Calculations on Sc3Y2GaN6 in P-6m2 with DFT-r2SCAN yield a D_calc of 4.477 g/cm3, an average nearest-neighbor distance ⟨dNN⟩ of 2.137 Å, an a of 3.825 Å, a lattice parameter c of 13.65 Å and a mean distance d_avg of the 4 nearest atoms from the Y site of 2.249 Å.
Calculations on Zr2PdAu3 in P4mm with AM05 yield a volume of 18 A^3/atom.
With DFT-PBEsol, we obtain for Sr2Zr3O8 in C2/m a hole eff. mass (directional harmonic avg.) of 2.186 m0, a polycrystalline shear modulus in the Voigt-Reuss-Hill approximation of 48.31 GPa, an E_VRH of 127.0 GPa, a maximum zone-centre phonon frequency ω_max of the modelled cell of 636.6 cm-1, a νH of 0.315 and a polycrystalline P-wave velocity of 6.057 km s⁻¹.
Calculations on Ta2Hf2GeSi in P4mm with optB88-vdW yield a formation energy per atom of -0.2 eV atom⁻¹.
Calculations on V5Ge in Cmmm (under 15 GPa pressure) with DFT-r2SCAN yield a wavenumber of the lowest-lying optical phonon at the Brillouin zone centre (negative if imaginary) of 143.2 cm-1.
With rSCAN, we obtain for Au3AlRh2S6 in C2/m an effective mass of electrons of 0.54 m0.
Calculations on CaSrSeTe in R3m with PET-MAD-S 1.6 (machine-learned potential) (remark: without LO-TO splitting) yield an ω_max(Γ) of 211 cm-1.
Calculations on La5TiIn2N2 in I4/mmm with SevenNet-0 (machine-learned potential) (remark: without LO-TO splitting) yield an ω_max(Γ) of 385 cm-1.
Calculations on Ba2HgO2Cl2 in C2/m with SCAN+rVV10 yield a calculated Eg (direct) of 4.345 eV.
With DFT-HSE06, we obtain for NaIr3B in P6/mmm a density of states within about 0.2 eV of the Fermi energy of 0.611 states/eV per atom.
With MACE-MPA-0 (machine-learned potential), we obtain for Cu5InAl4 in P4/mmm (remark: doubtful: it relaxed to a cell whose proportions differ from the given one's by over 8%) a volume of 14 A^3/atom.
With rVV10, we obtain for Na3Ca3AsSb2 in P-62m a calculated Eg (direct) of 1.115 eV.
Calculations on Ca2LaTaO6 in C2/m with DFT (LDA) yield a volume of 14 A^3/atom.
Calculations on half-Heusler HfPtPb in F-43m with PET-OMat-S (machine-learned potential) yield a polycrystalline P-wave velocity of 3.720 km s⁻¹, a polycrystalline transverse sound velocity of 1.967 km s⁻¹ and a θD from the mean sound velocity of 231.5 K.
Calculations on Cd2Pb2SnS5 in R3m (lattice parameters set to Mg2Pb2SnS5 values) with HISS yield a calculated band gap of 1.1 eV.
With HSEsol, we obtain for La2Cu2GeSn in P-6m2 a density of states within about 0.2 eV of the Fermi energy of 0.249 states/eV per atom.
Calculations on ilmenite-type sodium manganese trichloride with PBEsol+DMFT yield a calculated band gap of 5.3 eV.
With vdW-DF3-opt1, we obtain for ZnHgSe2 in Cm an enthalpy of mixing ΔH_mix from the P63mc end members ZnSe and HgSe of 21.05 meV per atom.
Calculations on K2NaLiZn2O4 in Cm with PBE0-1/3+SOC yield a calculated band gap of 4.8 eV.
With DFT-r2SCAN, we obtain for Mg3ZnO4 in Cmmm (+2.4% biaxial strain in the (001) plane) a calculated Eg (direct) of 3.948 eV.
Calculations on TaNb5S6 in P-31m ((0001) biaxial strain, ε = +3%) with DFT-HSE06 yield a wavenumber of the lowest-lying optical phonon at the Brillouin zone centre (negative if imaginary) of 65.37 cm-1.
With DFT-PBEsol, we obtain for Ni2CuZn in C2/m a net magnetization of 0.0 μ_B/atom.
Calculations on TiRhAl in P63/mmc with MACE-MPA-0 (machine-learned potential) yield a volume of 15 A^3/atom.
With DFT-r2SCAN, we obtain for MgScNO in P4/mmm (remark: doubtful: two programs disagree under PBEsol) an εs of 28.